Computed values

crystal; symmetry; case; method; result
ReSSe; -; sheet; PBE; "nearest-neighbor distance averaged over all atoms 2.452 Å; z_max − z_min of the atomic positions 3.420 Å; lattice constant a 3.134 Å; mean distance between the rhenium site and the 6 closest atoms 2.493 Å"
NiO; -; sheet; PBEsol; "nearest-neighbor distance averaged over all atoms 1.887 Å; z_max − z_min of the atomic positions 0.000 Å; lattice constant a 2.668 Å; mean distance between the nickel site and the 4 closest atoms 1.887 Å"
Ti4PtSi3; #6; +3% uniaxial deformation along [001], cell otherwise fixed; PBE; "nearest-neighbor distance averaged over all atoms 2.521 Å; shortest Pt nearest-neighbour distance 2.439 Å; longest Pt bond length in the first coordination shell 2.865 Å"
SnCdSe2; #123; +2.4% uniaxial deformation along [001], cell otherwise fixed; r2SCAN; "nearest-neighbor distance averaged over all atoms 2.926 Å; shortest Se nearest-neighbour distance 2.926 Å; longest Se bond length in the first coordination shell 2.990 Å"
InGaAl2O6; #146; biaxially strained by -3.6% in the (10-10) plane, cell otherwise fixed; PBEsol; "nearest-neighbor distance averaged over all atoms 1.863 Å; shortest Ga nearest-neighbour distance 1.877 Å; longest Ga bond length in the first coordination shell 2.081 Å"
Ba4Zr2SnPbO12; #139; under +2.25% shear between [110] and [001]; PBEsol; "nearest-neighbor distance averaged over all atoms 2.243 Å; shortest Ba nearest-neighbour distance 2.918 Å; longest Ba bond length in the first coordination shell 2.996 Å"
Ta5Nb3C8; R3m; +1.5% uniaxial strain along [0001], other dimensions held; PBE; "nearest-neighbor distance averaged over all atoms 2.246 Å; shortest Ta nearest-neighbour distance 2.236 Å; longest Ta bond length in the first coordination shell 2.257 Å"
BiNbTe4; #187; in the BiVTe4 lattice; PBE+D3(BJ); "nearest-neighbor distance averaged over all atoms 2.967 Å; mean distance between the niobium site and the 6 closest atoms 2.786 Å"
CoNi3Si8; R-3m; +1.12% shear strain between [1-100] and [11-20]; PBE; "nearest-neighbor distance averaged over all atoms 2.319 Å; shortest Si nearest-neighbour distance 2.286 Å"
rutile MgF2; P42/mnm; -3.6% biaxial strain in the (001) plane, other dimensions held; PBEsol; "nearest-neighbor distance averaged over all atoms 1.914 Å; shortest Mg nearest-neighbour distance 1.914 Å; longest Mg bond length in the first coordination shell 1.967 Å"
cadmium diphosphide; #98; under +3% shear between [110] and [001]; r2SCAN; "nearest-neighbor distance averaged over all atoms 2.337 Å; shortest Cd nearest-neighbour distance 2.599 Å; longest Cd bond length in the first coordination shell 2.671 Å"
Mg5ZnO6; #12; under +4.5% shear between [001] and [010]; PBEsol; "nearest-neighbor distance averaged over all atoms 2.063 Å; shortest O nearest-neighbour distance 2.059 Å; longest O bond length in the first coordination shell 2.199 Å"
δ-Ni5Ga3; -; +3% uniaxial deformation along [100], cell otherwise fixed; PBE; "nearest-neighbor distance averaged over all atoms 2.496 Å; shortest Ga nearest-neighbour distance 2.450 Å; longest Ga bond length in the first coordination shell 2.841 Å"
NaBiTe2; #160; in the CuBiTe2 lattice; PBEsol; "nearest-neighbor distance averaged over all atoms 2.672 Å; mean distance between the sodium site and the 4 closest atoms 2.645 Å"
Sr2ZrRuO6; I4/m; -2.4% biaxial strain in the (100) plane, other dimensions held; PBE; "nearest-neighbor distance averaged over all atoms 2.094 Å; shortest Zr nearest-neighbour distance 2.032 Å; longest Zr bond length in the first coordination shell 2.066 Å"
SnGe4; #119; under +2.25% shear between [100] and [001]; PBE; "nearest-neighbor distance averaged over all atoms 2.553 Å; shortest Ge nearest-neighbour distance 2.514 Å; longest Ge bond length in the first coordination shell 2.664 Å"
SnSiO4; #65; under +4.5% shear between [100] and [010]; PBEsol; "nearest-neighbor distance averaged over all atoms 1.840 Å; shortest Sn nearest-neighbour distance 2.020 Å; longest Sn bond length in the first coordination shell 2.082 Å"
MoSSe; -; two-dimensional (2D) nanosheet, under an in-plane biaxial strain of +2%; PBE; "nearest-neighbor distance averaged over all atoms 2.474 Å; z_max − z_min of the atomic positions 3.191 Å; shortest S nearest-neighbour distance 2.437 Å; longest S bond length in the first coordination shell 2.437 Å"
CoCl2; -; sheet, +1% uniaxial strain in its plane, at right angles to a shortest lattice vector; PBE; "nearest-neighbor distance averaged over all atoms 2.439 Å; z_max − z_min of the atomic positions 2.644 Å; shortest Cl nearest-neighbour distance 2.439 Å; longest Cl bond length in the first coordination shell 2.455 Å; in-plane lateral strain -0.339 %"
Cr2GaAs; #4; under +4.5% shear between [100] and [010]; PBEsol; "nearest-neighbor distance averaged over all atoms 2.384 Å; shortest Ga nearest-neighbour distance 2.425 Å; longest Ga bond length in the first coordination shell 3.033 Å"
yttrium orthoaluminate; #167; -3.6% uniaxial deformation along [0001], cell otherwise fixed; PBEsol; "nearest-neighbor distance averaged over all atoms 1.939 Å; shortest Al nearest-neighbour distance 1.868 Å; longest Al bond length in the first coordination shell 1.868 Å"
WMoO6; #25; +1.5% uniaxial deformation along [001], cell otherwise fixed; PBEsol; "nearest-neighbor distance averaged over all atoms 1.816 Å; shortest W nearest-neighbour distance 1.760 Å; longest W bond length in the first coordination shell 1.902 Å"
Hg5S4Se; Imm2; on the lattice of Cd5S4Se; r2SCAN; "nearest-neighbor distance averaged over all atoms 2.552 Å; mean distance between the mercury site and the 4 closest atoms 2.571 Å"
GeSiO4; C2; +2.4% uniaxial strain along [100], other dimensions held; PBE; "nearest-neighbor distance averaged over all atoms 1.684 Å; shortest O nearest-neighbour distance 1.625 Å; longest O bond length in the first coordination shell 1.771 Å"
Pb2MgF6; P-3m1; on the lattice of Ca2MgF6; PBE; "nearest-neighbor distance averaged over all atoms 2.195 Å; mean distance between the lead site and the 8 closest atoms 2.411 Å"
In3GaSe4; -; two-dimensional (2D) nanosheet, under an in-plane biaxial strain of +2%; PBEsol; "nearest-neighbor distance averaged over all atoms 2.587 Å; z_max − z_min of the atomic positions 5.244 Å; shortest Ga nearest-neighbour distance 2.486 Å; longest Ga bond length in the first coordination shell 2.628 Å"
huanzalaite (magnesium tungstate); -; biaxially strained by +1.6% in the (100) plane, cell otherwise fixed; PBEsol; "nearest-neighbor distance averaged over all atoms 1.892 Å; shortest W nearest-neighbour distance 1.809 Å; longest W bond length in the first coordination shell 2.138 Å"
Sc2HfO5; #36; in the Sc2TiO5 lattice; PBEsol; "nearest-neighbor distance averaged over all atoms 1.981 Å; mean distance between the hafnium site and the 6 closest atoms 2.045 Å"
beta-Si3N4; P63/m; +2% biaxial strain in the (0001) plane, other dimensions held; PBEsol; "nearest-neighbor distance averaged over all atoms 1.757 Å; shortest Si nearest-neighbour distance 1.756 Å; longest Si bond length in the first coordination shell 1.768 Å"
TiFe3O6; R3; +2% biaxial strain in the (0001) plane, other dimensions held; PBE; "nearest-neighbor distance averaged over all atoms 1.956 Å; longest Fe bond length in the first coordination shell 2.223 Å"
MnFePtNi5; #25; in the MnFeCoNi5 lattice; PBEsol; "nearest-neighbor distance averaged over all atoms 2.423 Å; mean distance between the platinum site and the 12 closest atoms 2.509 Å"
CdSiN2; #160; biaxially strained by +1% in the (0001) plane, cell otherwise fixed; PBEsol; "nearest-neighbor distance averaged over all atoms 1.841 Å; shortest Si nearest-neighbour distance 1.636 Å; longest Si bond length in the first coordination shell 1.636 Å"